{"formula": "thallium cobalt manganese chloride (TlCoMnCl₆)", "sg": "P1, No. 1", "xc": "r2SCAN+U+rVV10", "nearest-neighbour Mn–Cl distance [Å]": 2.32, "nearest-neighbour Co–Cl distance [Å]": 2.37, "nearest-neighbour Tl–Cl distance [Å]": 3.04}
{"formula": "Pd31Si12", "sg": "P321", "xc": "DFT (r2SCAN)", "nearest-neighbour Pd–Si distance [Å]": 2.38}
{"formula": "Mg4NiO4(OH)2", "sg": "P-3m1", "xc": "r2SCAN+U+rVV10", "nearest-neighbour O–H distance [Å]": 0.96, "nearest-neighbour Mg–O distance [Å]": 2.03, "nearest-neighbour Ni–O distance [Å]": 2.11}
{"formula": "cesium nickel gold bromide (Cs₂NiAuBr₆)", "sg": "I4/mmm, No. 139", "xc": "r2SCAN+U+rVV10", "nearest-neighbour Ni–Br distance [Å]": 2.40, "nearest-neighbour Au–Br distance [Å]": 2.57, "nearest-neighbour Cs–Br distance [Å]": 3.72}
{"formula": "Zr4Rh3Ir", "sg": "I4/mmm", "xc": "DFT (r2SCAN)", "nearest-neighbour Zr–Rh distance [Å]": 2.78, "nearest-neighbour Zr–Ir distance [Å]": 2.84}
{"formula": "La-Ni-Ga compound La₄Ni₃Ga", "sg": "Pmm2, No. 25", "xc": "DFT (r2SCAN)", "nearest-neighbour Ni–Ga distance [Å]": 2.60, "shortest Ni–Ni bond length [Å]": 2.69, "nearest-neighbour La–Ni distance [Å]": 2.88, "nearest-neighbour La–Ga distance [Å]": 3.07}
{"formula": "magnesium gold germanide (Mg₂AuGe)", "sg": "P4/mmm, No. 123", "xc": "DFT (r2SCAN)", "nearest-neighbour Mg–Au distance [Å]": 2.82, "nearest-neighbour Mg–Ge distance [Å]": 2.93}
{"formula": "strontium tin telluride (Sr₅Sn₂Te₂)", "sg": "Cmce, No. 64", "xc": "r2SCAN+rVV10", "shortest Sn–Sn bond length [Å]": 2.99, "nearest-neighbour Sr–Te distance [Å]": 3.40, "nearest-neighbour Sr–Sn distance [Å]": 3.43}
{"formula": "lithium zinc fluoride (Li₂ZnF₄)", "sg": "C2/m, No. 12", "xc": "DFT (r2SCAN)", "nearest-neighbour Li–F distance [Å]": 1.82, "nearest-neighbour Zn–F distance [Å]": 2.00}
{"formula": "calcium gold nitride (Ca₁₂Au₅N₂)", "sg": "C2/m, No. 12", "xc": "DFT (r2SCAN)", "nearest-neighbour Ca–N distance [Å]": 2.42, "nearest-neighbour Ca–Au distance [Å]": 2.95}
{"formula": "Y-Ir-Pt-Al compound Y₂IrPt₃Al₄", "sg": "P4̄m2, No. 115", "xc": "DFT (r2SCAN)", "nearest-neighbour Pt–Al distance [Å]": 2.45, "nearest-neighbour Ir–Al distance [Å]": 2.47, "nearest-neighbour Y–Al distance [Å]": 3.19}
{"formula": "Mg-Rh-Sn compound Mg₃RhSn₂", "sg": "Immm, No. 71", "xc": "DFT (r2SCAN)", "nearest-neighbour Rh–Sn distance [Å]": 2.80, "nearest-neighbour Mg–Sn distance [Å]": 2.86}
{"formula": "sodium cerium magnesium sulfide (Na₂CeMgS₄)", "sg": "P2/m, No. 10", "xc": "DFT (r2SCAN)", "nearest-neighbour Mg–S distance [Å]": 2.66, "nearest-neighbour Ce–S distance [Å]": 2.68, "nearest-neighbour Na–S distance [Å]": 2.87}
{"formula": "AlHTe", "sg": "P1, No. 1", "xc": "r2SCAN+rVV10", "shortest H–H bond length [Å]": 0.74, "shortest Al–Al bond length [Å]": 2.56, "nearest-neighbour Al–Te distance [Å]": 2.67}
{"formula": "Ba₆Si₂Sb", "sg": "Immm, No. 71", "xc": "DFT (r2SCAN)", "shortest Si–Si bond length [Å]": 2.45, "nearest-neighbour Ba–Si distance [Å]": 3.30, "nearest-neighbour Ba–Sb distance [Å]": 3.59}
{"formula": "europium bromide (EuBr₂)", "sg": "P4/n, No. 85", "xc": "r2SCAN+rVV10", "nearest-neighbour Eu–Br distance [Å]": 3.06}
{"formula": "Sc-Cu-Zn compound Sc₂CuZn₅", "sg": "Cmcm, No. 63", "xc": "DFT (r2SCAN)", "nearest-neighbour Cu–Zn distance [Å]": 2.36, "shortest Zn–Zn bond length [Å]": 2.45, "nearest-neighbour Sc–Zn distance [Å]": 2.86}
{"formula": "Fe-Co-Pt compound Fe₆CoPt", "sg": "R3̄m, No. 166", "xc": "DFT (r2SCAN)", "nearest-neighbour Fe–Co distance [Å]": 2.43, "shortest Fe–Fe bond length [Å]": 2.43, "nearest-neighbour Fe–Pt distance [Å]": 2.54}
{"formula": "lithium holmium tungsten oxide (LiHoW₂O₈)", "sg": "P2/c, No. 13", "xc": "DFT (r2SCAN)", "nearest-neighbour W–O distance [Å]": 1.78, "nearest-neighbour Li–O distance [Å]": 2.05, "nearest-neighbour Ho–O distance [Å]": 2.20}
{"formula": "NaB₃H₈", "sg": "Pmn2₁, No. 31", "xc": "r2SCAN+rVV10", "nearest-neighbour B–H distance [Å]": 1.20, "nearest-neighbour Na–H distance [Å]": 2.28}
{"formula": "Fe-Pt compound Fe₈Pt", "sg": "I4/mmm, No. 139", "xc": "DFT (r2SCAN)", "shortest Fe–Fe bond length [Å]": 2.41, "nearest-neighbour Fe–Pt distance [Å]": 2.57}
{"formula": "Ca-Au-In-Ga compound CaAu₄InGa₂", "sg": "R3̄m, No. 166", "xc": "DFT (r2SCAN)", "nearest-neighbour Au–Ga distance [Å]": 2.56, "nearest-neighbour Au–In distance [Å]": 2.89, "nearest-neighbour Ca–Au distance [Å]": 3.14}
{"formula": "rubidium lithium thallium bromide (RbLi₂TlBr₆)", "sg": "R3, No. 146", "xc": "r2SCAN+rVV10", "nearest-neighbour Li–Br distance [Å]": 2.65, "nearest-neighbour Tl–Br distance [Å]": 2.78, "nearest-neighbour Rb–Br distance [Å]": 3.23}
{"formula": "rubidium iron iridium oxide (RbFeIrO₆)", "sg": "C2, No. 5", "xc": "r2SCAN+U", "nearest-neighbour Ir–O distance [Å]": 1.80, "nearest-neighbour Fe–O distance [Å]": 1.83, "nearest-neighbour Rb–O distance [Å]": 2.86}